Simulation summary

| Formula | Symmetry | Case | Method | Result | observed |
|---|---|---|---|---|---|
| TaNb38O40 | P4, No. 75 | (110)-oriented surface | r²SCAN | specific surface energy 1.67 J/m^2 | - |
| Ta3Co4Be8 | Fm-3m | - | r²SCAN | E_f -0.28 eV/atom | - |
| Ba2SrGe2Si2Se | Ima2 | plane: (1 0 0) | r2SCAN+rVV10 | strain-induced band-gap shift ΔE_g (1% in-plane tension) 33 meV | - |
| CaMgSbBr | P63mc, No. 186 | - | HSE | theoretical energy band gap 2.35 eV | - |
| C15 RbBi2 | - | - | r2SCAN+rVV10 | E_f -0.38 eV/atom | - |
| Fe3Co4Al | R-3m, No. 166 | - | r²SCAN | mean atomic volume 11.4 Å³ per atom | - |
| Ba3Ca4H12BrCl | P-6, No. 174 | - | r²SCAN | density 3.43 g/cm3; ΔE vs. competing phases 67 meV atom⁻¹; atomization energy per atom 3.06 eV/atom | - |
| Li2Mo3Se4 | P1 | - | r²SCAN | shear modulus 26 GPa; modulus of elasticity 68 GPa | - |
| Ti5Ga2C3 | R-3m, No. 166 | - | r²SCAN | E_f -0.90 eV/atom | - |
| Ti2Cd2O | P-3m1, No. 164 | - | r²SCAN | Wulff-shape surface energy Σγ_hkl A_hkl/ΣA_hkl 0.95 J/m^2; relative area of the most exposed facet family in the Wulff construction 33 %; flatness of the equilibrium crystal shape 1.29; elongation of the equilibrium crystal habit 1; sphericity Ψ of the equilibrium particle shape 0.88; energy of formation of a 5 nm nanocrystal -0.979 eV/atom | - |
| LuCuSe2 | Pnma, No. 62 | - | r²SCAN | net spin moment 0.00 μB/atom | - |
| LiZn2Al2AsS4 | C2, No. 5 | - | r²SCAN | shear modulus 32 GPa; modulus of elasticity 82 GPa | - |
| Zr2SnO5 | P21 | - | r²SCAN | E_f -3.07 eV/atom | - |
| CoFe3N4 | P-43m | (221) surface | r²SCAN | specific surface energy 1.52 J/m^2 | - |
| LaY2S4 | Cmcm, No. 63 | - | r²SCAN | mean atomic volume 24.1 Å³ per atom | - |
| (CO2)(TeF6)2 | C2/m, No. 12 | (001)-oriented surface | r2SCAN+rVV10 | specific surface energy 0.11 J/m^2 | - |
| ScRh3Ge2 | Imma, No. 74 | temperature: 1600 | PET-MAD, by classical dynamics at 300 K | linear CTE at 300 K (MD, universal potential) 11.5 ×10⁻⁶ K⁻¹ | - |
| Ti3Ga2N2 | I4/mmm | - | r²SCAN | E_f -1.07 eV/atom | - |
| IrAl3 | P63/mmc | - | r²SCAN | density 7.43 g/cm3; ΔE vs. competing phases -15 meV atom⁻¹; atomization energy per atom 5.22 eV/atom; DOS(E_F) 0.22 per eV per atom | - |
| TiFeCo | Imma, No. 74 | (121)-oriented surface | r²SCAN | work function 4.30 eV | - |
| Ca2PbF6 | P-3m1, No. 164 | - | HSE | theoretical energy band gap 6.09 eV | - |
| gallium(III) oxide | Pnma, No. 62 | - | r2SCAN+rVV10 | bulk modulus B 188 GPa | Ga2O3 (β, C2/m): bulk modulus 202 GPa |
| RbKPbSnBr2Cl4 | P21/m, No. 11 | (001)-oriented surface | r2SCAN+rVV10 | ionization potential 6.47 eV | - |
| MgPtCl4 | Cmmm | - | HSE | theoretical smallest direct gap 2.95 eV | - |